Computed values

According to r2SCAN-D4//ωB97X-D3(BJ), the bimolecular oxidative-addition reaction between Rh(CH2CHCH2)(CO)(g) and H2O(g) producing RhH(CH2CHCH2)(OH)(CO)(g) (remark: the same calculation in ωB97M-V missed its lab check on transition metals' reaction enthalpies) has a ΔH of reaction at 298 K of -14.1 kJ/mol.

According to PBE0-D3(BJ), the gas-phase reaction SiH(NMe2)3 → Si(NMe2)2 + HNMe2 (remark: not checked against measurements) has an enthalpy change of the reaction at 298 K of 198.4 kJ/mol and a molar reaction entropy Δ_rS_m at 298 K and 1 bar of 172 J/(mol K).

According to CCSD(T)//ωB97X-D3(BJ), the homogeneous gas reaction in which Co(CH2CHCH2)(CO)3 and Si2H6 swap ligands to yield CoH(CO)3 and CH2CHCH2SiH2SiH3 (remark: not checked against measurements; a large T1 diagnostic) has a ΔH of reaction at 298 K of 103.1 kJ/mol.

At the r2SCAN-D4//PBE0-D3(BJ) level, the gas-phase reaction CH3CHO → CH3CO + H (remark: not checked against measurements) shows a molar reaction enthalpy at 298 K of 357.0 kJ/mol.

According to r2SCAN-D4//PBE0-D3(BJ), the gas-phase reaction ZrCp2Cl2 + H2O → ZrCp2Cl(OH) + HCl (remark: not checked against measurements) has an enthalpy change of the reaction at 298 K of 46.1 kJ/mol.

At the ωB97M-V//ωB97X-D3(BJ) level, the gas-phase protolysis CoCp2 + N2H4 → Co(NH2NH)Cp + CpH (remark: this method missed its lab check on transition metals' reaction enthalpies) shows a ΔH of reaction at 298 K of 97.4 kJ/mol, a Gibbs free energy of reaction at 100 °C and 1 bar of 89.0 kJ/mol, a Gibbs free energy of reaction at 200 °C and 1 bar of 86.5 kJ/mol, a Gibbs free energy of reaction at 300 °C and 1 bar of 84.1 kJ/mol and a Gibbs free energy of reaction at 400 °C and 1 bar of 81.6 kJ/mol.

According to CCSD(T)//PBE0-D3(BJ), the gas-phase reaction Ga(iBu)3 → GaH(iBu)2 + Me2C=CH2 (remark: not checked against measurements) has an enthalpy change of the reaction at 298 K of 99.5 kJ/mol.

At the ωB97M-V//PBE0-D3(BJ) level, the gas-phase reaction SeF2 + H2O → SeF(OH) + HF (remark: not checked against measurements) shows an enthalpy change of the reaction at 298 K of -14.7 kJ/mol, a Gibbs free energy change of the reaction at 298 K and 1 bar of -15 kJ/mol, a Gibbs free energy change of the reaction at 500 K and 1 bar of -15 kJ/mol and a Gibbs free energy change of the reaction at 700 K and 1 bar of -15 kJ/mol.

At the ωB97M-V//ωB97X-D3(BJ) level, the homogeneous gas reaction in which TiI4 and BH3 swap ligands to yield TiHI3 and BH2I (remark: not checked against measurements) shows a ΔH of reaction at 298 K of 83.3 kJ/mol, a Gibbs free energy of reaction at 100 °C and 1 bar of 67.5 kJ/mol, a Gibbs free energy of reaction at 200 °C and 1 bar of 62.6 kJ/mol, a Gibbs free energy of reaction at 300 °C and 1 bar of 57.4 kJ/mol and a Gibbs free energy of reaction at 400 °C and 1 bar of 52.2 kJ/mol.

According to ωB97M-V//PBE0-D3(BJ), the gas-phase reaction PCl3 + NH3 → PCl2(NH2) + HCl (remark: not checked against measurements) has an enthalpy change of the reaction at 298 K of -4.1 kJ/mol, a Gibbs free energy change of the reaction at 298 K and 1 bar of -7 kJ/mol, a Gibbs free energy change of the reaction at 500 K and 1 bar of -9 kJ/mol and a Gibbs free energy change of the reaction at 700 K and 1 bar of -11 kJ/mol.

According to PW6B95-D3(BJ)//ωB97X-D3(BJ), the bimolecular oxidative-addition reaction between PtCl2(CO)2(g) and SiH2Cl2(g) producing Pt(SiH2Cl)Cl3(CO)2(g) (remark: the same calculation in ωB97M-V missed its lab check on transition metals' reaction enthalpies) has a ΔH of reaction at 298 K of 123.2 kJ/mol.

According to ωB97M(2)//PBE0-D3(BJ), the gas-phase reaction PH2Et → PH + C2H6 (remark: not checked against measurements) has an enthalpy change of the reaction at 298 K of 194.0 kJ/mol.